Hf3RhAu2Al3 (P-62m, no. 189); r²SCAN; lattice parameter along the a axis 6.684 Å; c 4.092 Å; density ρ 11.68 g/cm3; ⟨d_NN⟩ 2.648 Å; minimum atomic pair distance r_min 2.597 Å
Ta2Nb2CrN5 (I4mm); MACE-MPA-0 (machine-learned potential) (remark: not the ground state); elastic stiffness coefficient c44 42.03 GPa; ν_VRH 0.372; polycrystalline longitudinal sound velocity 6.118 km s⁻¹; aggregate shear-wave velocity V_S 2.759 km s⁻¹; θ_D from the mean sound velocity 421.6 K
GaO (Immm), (010) surface, 6.0 Å film; r²SCAN; theoretical bandgap energy 2.58 eV
α-SrSiO3, Na-for-Sr substitution (site 2 of 2), substituted fraction x = 1/6; r2SCAN+rVV10; substitution energy 6.05 eV
Pb3Zn2S5(010) surface (C2/m, no. 12), 4.1 Å slab; vdW-DF2; ionization energy 5.73 eV
BaScAu(100) surface (P4/nmm, no. 129), 12.0 Å slab; HSE06; work function Φ 2.51 eV
MnIr3 (I4/mmm, no. 139), neutral Ir antisite on the Mn site, 32 atoms/cell; r²SCAN; electronic DOS in a window of about ±0.4 eV centered on the Fermi energy 0.822 states/eV per atom; spin polarization ratio near the Fermi energy 2.43 %; net spin magnetisation per cell 3.001 μ_B; largest on-site spin moment 3.587 μ_B
In2Al10P4Bi3As5 (P1, no. 1); optB88-vdW; theoretical bandgap energy 0.89 eV
Ti3Co2Pd2As4 (Pm), Ir substituting for Pd (10-fold site), 1 in 6; r²SCAN; electronic DOS in a window of about ±0.4 eV centered on the Fermi energy 0.646 states/eV per atom
Ni2CuAl3 (P2_1/m, no. 11), neutral O interstitial, 24 atoms per supercell, pure elements as reference; r²SCAN; formation energy E_f -0.85 eV
AuI (Cmme), Te substituting for I, 1 in 16; r2SCAN+D3(BJ); lattice parameter along the a axis 5.843 Å; b 6.194 Å; c 7.181 Å; mean distance between the dopant and its 2 nearest neighbours 2.559 Å; volume change per atom -0.322 %
IrNiSi(100) surface (P4/nmm, no. 129), 12.2 Å slab; TM; work function Φ 5.16 eV